At the r2SCAN+rVV10 level, the band of the bend of CH bonded to two C (mixed with the C-C stretch of CH bonded to two C; the 2nd highest in wavenumber of 6 such; one mode per cell) at the reacting site after the step O-H* + SiPh(OMe)3 → O-SiPh(OMe)2* + MeOH on amorphous SiO2 with 4.1 OH per nm² (1.5 nm² cell) (remark: one small patch, and a learned potential made the glass; the product may have lower forms) shows a share of the named motion in the band of 54 %.